Calculated properties

| crystal | space group | system | functional | result |
|---|---|---|---|---|
| Ag2HgGeSSe3 | Cm | - | r²SCAN | formation energy -0.26 eV/atom |
| francium sodium phosphide (FrNa₂P) | Pmmn | (100) facet, 9.9 Å film | HSE | electron affinity 2.33 eV |
| intermetallic PdIn | C2/m | - | SG4 | density of states within about 0.4 eV of the Fermi level 0.374 states/eV per atom |
| yttrium gallium telluride (Y₆GaTe₅) | C2/m | Ti_Y defect (site 1 of 2), 1 in 18 | MACE-MPA-0 (machine-learned potential) | substitution energy 1.84 eV |